Simulation summary

compound & symmetry & case & method & remark & result \\
\hline
m-ZrO₂ & - & Mn substitutional on Zr, total magnetization (μB): 4 for q = +1, 3 for q = 0 & HSE06 & the spin is unsure; such values missed their lab check & effective mode energy in charge state +1, one-dimensional +1/0 configuration coordinate 32 meV; Franck–Condon shift d_FC in charge state 0, from the geometry of charge state +1 1.17 eV; Huang–Rhys factor S for relaxation in charge state 0 from the geometry of charge state +1 30; effective mode energy in charge state 0, one-dimensional +1/0 configuration coordinate 33 meV; emission linewidth at 0 K for electron capture by the +1 charge state 0.54 eV \\
zinc-blende CdTe & F-43m & vacancy of Cd, net spin 0 μB at charge 0 and 1 μB at charge -1 & r²SCAN & the spin is unsure; one charge is never the lowest (negative U); one vibration describes it poorly; such values missed their lab check & effective mode energy in charge state 0, one-dimensional 0/-1 configuration coordinate 13 meV; Huang–Rhys factor S for relaxation in charge state -1 from the geometry of charge state 0 100; effective mode energy in charge state -1, one-dimensional 0/-1 configuration coordinate 15 meV \\